Simulation summary

DFT (PBEsol) predicts that orthorhombic Sc₂Ir₃Al intermetallic (#65) has a ΔHf of -0.97 eV/atom. DFT (PBEsol) predicts that triclinic CuAl₇Ti₈N₁₆ (copper aluminum titanium nitride) (#2) has a K0 of 271 GPa.